Calculated properties

ordered In0.5Ga0.5Sb(11-20) (P3m1), 6.8-Å-thick slab / HSE06 / CBM depth below vacuum: 4.19 eV